According to HSE06+D3(BJ), Mg₂AlGaS₅ [C2/m, #12] (remark: doubtful: it includes the strain energy of another functional's geometry) has a ΔH_mix relative to Mg₂Ga₂S₅ (P3̄m1) and Mg₂Al₂S₅ (P3̄m1) of 0.072 meV atom⁻¹. According to revTPSS, Mg4Al3GaS10 [Cm] (remark: doubtful: it includes the strain energy of another functional's geometry) has a ΔH_mix relative to Mg₂Ga₂S₅ (P3̄m1) and Mg₂Al₂S₅ (P3̄m1) of 0.108 meV atom⁻¹.